## ZrV2O7 (zirconium vanadate) (P21/c)
r2SCAN results
magnetization M: 0.00 μB/atom

## Sr4H4I3Br (P4mm)
r2SCAN+rVV10 results
magnetization M: 0.00 μB/atom